First-principles data

Cu1 Ni2 Pt1 Ti8 (I4/mmm) by LDA (remark: doubtful: it includes the strain energy of another functional's geometry) → ΔE_mix vs. P4/mmm Ti4NiPt and P4/mmm Ti4CuNi -6.041 meV atom⁻¹